atomic F overlayer on the Hf-N co-terminated (100) face of HfN, slab cell with a surface area of 1.03 nm²
functional: optB88-vdW//rev-vdW-DF2
remark: not checked against measurements; the surface itself rearranges; the program warned about an electronic state; may be far too high, as forms that rebuild the surface were set aside
average formation energy per adsorbate at a coverage of 19.5 nm⁻², relative to gas-phase F2: -4.29 eV